DFT results

Calculations on In2SnO4 (P2_1/c) with r²SCAN+rVV10 yield a ΔH_f of -1.73 eV atom⁻¹.
Calculations on Ba3La2Sb4 (P2_1/m) with DFT-r2SCAN yield a ΔH_f of -1.40 eV atom⁻¹.